DFT results

CCSD(T)//ωB97X-D3(BJ) run on gaseous B(CF3)Cl2, name: dichloro(trifluoromethyl)borane (remark: not checked against measurements) finished: VEA = 0.45 eV, EA_adiab = 1.08 eV, vertical detachment energy (VDE) of the anion = 2.02 eV
B2GP-PLYP-D3(BJ)//ωB97X-D3(BJ) run on gaseous Ti(MeCp)I3, name: triiodo(methylcyclopentadienyl)titanium (remark: not checked against measurements; probably a little low, as the bonds to iodine come out too short) finished: VEA = 1.62 eV, vertical detachment energy (VDE) of the anion = 2.14 eV
CCSD(T)//ωB97X-D3(BJ) run on gaseous COI2, name: diiodooxocarbon (remark: not checked against measurements) finished: VEA = 0.91 eV, EA_adiab = 2.39 eV, vertical detachment energy (VDE) of the anion = 3.40 eV
B2GP-PLYP-D3(BJ)//ωB97X-D3(BJ) run on gaseous SnBr3I, name: tribromoiodotin (remark: not checked against measurements; probably a little low, as the bonds to iodine come out too short) finished: VEA = 1.69 eV, vertical detachment energy (VDE) of the anion = 3.36 eV
ωB97M-V//ωB97X-D3(BJ) run on gaseous GaHI, name: hydridoiodogallium (remark: not checked against measurements; probably a little low, as the bonds to iodine come out too short) finished: VEA = 1.56 eV, vertical detachment energy (VDE) of the anion = 2.60 eV
ωB97M-V//ωB97X-D3(BJ) run on gaseous CoO(OH)2, name: dihydroxooxocobalt (remark: not checked against measurements) finished: VEA = 2.35 eV, EA_adiab = 3.34 eV
r²SCAN-D4//ωB97X-D3(BJ) run on gaseous C6F12O, name: perfluoro(2-methyl-3-pentanone) (remark: not checked against measurements) finished: VEA = 1.06 eV, vertical detachment energy (VDE) of the anion = 2.44 eV
CCSD(T)//ωB97X-D3(BJ) run on gaseous IrBr, name: iridium monobromide (remark: not checked against measurements; includes a large, rough spin-orbit shift) finished: VEA = 1.87 eV
PBE0-D3(BJ)//ωB97X-D3(BJ) run on gaseous CuO, name: copper monoxide (remark: not checked against measurements; lacks the spin-orbit correction) finished: VEA = 1.31 eV
CCSD(T)//ωB97X-D3(BJ) run on gaseous RuF(CO), name: carbonylfluororuthenium (remark: not checked against measurements) finished: VEA = 2.10 eV, EA_adiab = 2.35 eV, vertical detachment energy (VDE) of the anion = 2.51 eV
B2GP-PLYP-D3(BJ)//ωB97X-D3(BJ) run on gaseous PtO2, name: platinum dioxide (remark: not checked against measurements) finished: VEA = 2.05 eV, EA_adiab = 2.41 eV
B2GP-PLYP-D3(BJ)//ωB97X-D3(BJ) run on gaseous GeHI3, name: triiodogermane (remark: not checked against measurements; probably a little low, as the bonds to iodine come out too short) finished: VEA = 1.03 eV, vertical detachment energy (VDE) of the anion = 2.76 eV
B2GP-PLYP-D3(BJ)//ωB97X-D3(BJ) run on gaseous MnO2Cl, name: chlorodioxomanganese (remark: not checked against measurements; a ground state's spin is unsure; spin-contaminated) finished: VEA = 3.33 eV, vertical detachment energy (VDE) of the anion = 3.74 eV
ωB97M-V//ωB97X-D3(BJ) run on gaseous IrO3, name: iridium trioxide (remark: not checked against measurements) finished: VEA = 3.12 eV, EA_adiab = 3.33 eV
CCSD(T)//ωB97X-D3(BJ) run on gaseous CoI2, name: cobalt diiodide (remark: not checked against measurements; probably a little low, as the bonds to iodine come out too short) finished: VEA = 2.76 eV, vertical detachment energy (VDE) of the anion = 2.85 eV
ωB97M-V//ωB97X-D3(BJ) run on gaseous WS, name: tungsten monosulfide (remark: not checked against measurements; a ground state's spin is unsure) finished: VEA = 1.47 eV, EA_adiab = 1.60 eV
r²SCAN-D4//ωB97X-D3(BJ) run on gaseous IrO2(OH), name: hydroxodioxoiridium (remark: not checked against measurements) finished: VEA = 1.62 eV, EA_adiab = 2.12 eV, vertical detachment energy (VDE) of the anion = 2.33 eV
B2GP-PLYP-D3(BJ)//ωB97X-D3(BJ) run on gaseous GaI, name: gallium monoiodide (remark: not checked against measurements; probably a little low, as the bonds to iodine come out too short) finished: VEA = 0.28 eV, vertical detachment energy (VDE) of the anion = 0.51 eV
B2GP-PLYP-D3(BJ)//ωB97X-D3(BJ) run on gaseous Mo(O)H, name: hydridooxomolybdenum (remark: not checked against measurements; spin-contaminated) finished: VEA = 0.98 eV
B2GP-PLYP-D3(BJ)//ωB97X-D3(BJ) run on gaseous MoCpF, name: (cyclopentadienyl)fluoromolybdenum (remark: not checked against measurements; spin-contaminated; an electronic state is unsure) finished: VEA = 0.22 eV
ωB97M-V//ωB97X-D3(BJ) run on gaseous RuCl2(NH2), name: amidodichlororuthenium (remark: not checked against measurements; spin-contaminated) finished: VEA = 1.88 eV
ωB97M-V//ωB97X-D3(BJ) run on gaseous CrCl3, name: chromium trichloride (remark: not checked against measurements) finished: VEA = 3.11 eV, EA_adiab = 3.85 eV, vertical detachment energy (VDE) of the anion = 4.50 eV
ωB97M-V//ωB97X-D3(BJ) run on gaseous MoClBr4, name: tetrabromochloromolybdenum (remark: not checked against measurements) finished: VEA = 3.69 eV, EA_adiab = 4.44 eV, vertical detachment energy (VDE) of the anion = 4.52 eV
B2GP-PLYP-D3(BJ)//ωB97X-D3(BJ) run on gaseous FeI2(CO)3, name: tricarbonyldiiodoiron (remark: not checked against measurements; a ground state's spin is unsure; probably a little low, as the bonds to iodine come out too short) finished: VEA = 3.11 eV
CCSD(T)//ωB97X-D3(BJ) run on gaseous AsI, name: arsenic monoiodide (remark: not checked against measurements; probably a little low, as the bonds to iodine come out too short) finished: VEA = 1.36 eV, vertical detachment energy (VDE) of the anion = 1.50 eV
PBE0-D3(BJ)//ωB97X-D3(BJ) run on gaseous NiBr2, name: nickel dibromide (remark: not checked against measurements; not a one-electron transition, so may not be a spectrum's first strong band) finished: VEA = 2.90 eV, vertical detachment energy (VDE) of the anion = 3.06 eV
r²SCAN-D4//ωB97X-D3(BJ) run on gaseous PtO3, name: platinum trioxide (remark: not checked against measurements) finished: VEA = 2.62 eV, EA_adiab = 2.90 eV, vertical detachment energy (VDE) of the anion = 2.98 eV
ωB97M-V//ωB97X-D3(BJ) run on gaseous RuEt(CO)2, name: dicarbonyl(ethyl)ruthenium (remark: not checked against measurements; unsure, as CCSD(T) disagrees) finished: VEA = 1.35 eV, EA_adiab = 1.50 eV
r²SCAN-D4//ωB97X-D3(BJ) run on gaseous NbI5, name: niobium pentaiodide (remark: not checked against measurements; probably a little low, as the bonds to iodine come out too short) finished: VEA = 2.97 eV, vertical detachment energy (VDE) of the anion = 3.16 eV
B2GP-PLYP-D3(BJ)//ωB97X-D3(BJ) run on gaseous PtH, name: platinum monohydride (remark: not checked against measurements; includes a large, rough spin-orbit shift) finished: VEA = 1.46 eV, EA_adiab = 1.46 eV, vertical detachment energy (VDE) of the anion = 1.46 eV
B2GP-PLYP-D3(BJ)//ωB97X-D3(BJ) run on gaseous TeI4, name: tellurium tetraiodide (remark: not checked against measurements; probably a little low, as the bonds to iodine come out too short) finished: VEA = 2.39 eV, vertical detachment energy (VDE) of the anion = 3.90 eV
CCSD(T)//ωB97X-D3(BJ) run on gaseous AsOI, name: iodooxoarsenic (remark: not checked against measurements; probably a little low, as the bonds to iodine come out too short) finished: VEA = 1.57 eV, vertical detachment energy (VDE) of the anion = 1.98 eV